First-principles data

hydroxylated alpha-Al2O3 (1-102) carrying 4.1 × 10¹⁴ terminal and 4.1 × 10¹⁴ bridging OH per cm², band of the bend of OH bonded to Al (the lower in wavenumber of 2 such; one mode per cell) at the reacting site after the step O-H* + HfCl4 → O-HfCl3* + HCl, simulation cell of 1.2 nm²; DFT (PBEsol) (remark: not checked against measurements; the product may have lower forms; rough, from few k-points); IIR per cell (in-plane, x + y): 150 km/mol
amorphous gallium-zinc oxide (2:1 Ga:Zn), O atom (bonded to 2 Ga and 1 Zn; 3.45 Å from the defect) at interstitial H (charge +1; as a hydroxyl; nearest metals Ga at 2.3 Å, Zn at 2.5 Å, Zn at 2.5 Å, Ga at 2.9 Å and Ga at 3.1 Å); LAK on r²SCAN geometries (remark: such values missed their lab check; a learned potential made the glass); ¹⁷O quadrupolar coupling constant C_Q: 4.92 MHz
AlAs:Cd (F-43m, [Cd] = 1.4×10²¹ cm⁻³, 6.25% of the Al sublattice), non-SOC calculation, ordered array of neutral impurities, host at its undoped r2SCAN lattice constants; HSE06 on r²SCAN geometries (remark: this method missed its lab check; the mass is rough, as the band is strongly mixed); optical effective mass of holes m*_opt: 0.567 m0; bare free-carrier plasmon energy: 1.82 eV
gaseous NiH(SH)Cl2; ωB97M-V//ωB97X-D3(BJ) (remark: spin-contaminated; a species has a lower, rearranged form); spin multiplicity of the ground state: 1
ClF3 adsorbed on α-cristobalite SiO2(101) with 4.9 F per nm², coverage 0.61 × 10¹⁴ cm⁻², molecular state; RPBE-D3//r²SCAN+rVV10 (remark: not checked against measurements); energy of adsorption, negative when adsorption is favorable: -0.21 eV
amorphous In-Ga-Zn-O (In:Ga:Zn = 4:1:1), In atom (bonded to 5 O; 2.60 Å from the defect) at interstitial H (charge +1; as a hydroxyl; nearest metals Zn at 2.5 Å, In at 2.6 Å, In at 2.6 Å, In at 3.3 Å and Zn at 3.4 Å); DFT (r2SCAN) (remark: such values missed their lab check, which had only other elements; a learned potential made the glass); quadrupole coupling constant C_Q of ¹¹⁵In: 187 MHz; quadrupolar asymmetry parameter ηQ: 0.71
amorphous gallium-zinc oxide (1:2 Ga:Zn), O atom (bonded to 1 Ga and 3 Zn; 2.59 Å from the defect) at interstitial H (charge +1; as a hydroxyl; nearest metals Zn at 2.3 Å, Zn at 2.4 Å, Ga at 2.6 Å, Zn at 2.7 Å and Zn at 3.1 Å); LAK on r²SCAN geometries (remark: such values missed their lab check; a learned potential made the glass; includes a lasting rearrangement of the glass; the sign means little, as η is near 1); ¹⁷O quadrupolar coupling constant C_Q: 2.47 MHz
HfO2 (Pca21), Sr on Hf's site next to a vacancy of O, charge +1, spin 1/2, on the O site with 3 Hf at a mean 2.10 Å, about C1 symmetry, nucleus: Hf with 7 O at 2.07 to 2.23 Å, 2.07 Å from the atom with the most spin; r²SCAN on HSE06 geometries (remark: this charge is never the stable one; the electron may be partly the host's own; the isotropic part lacks core polarization); isotropic hyperfine coupling constant of ¹⁷⁷Hf: -12.7 MHz; dipolar ¹⁷⁷Hf hyperfine coupling constant T (A∥ = a_iso + 2T): -0.63 MHz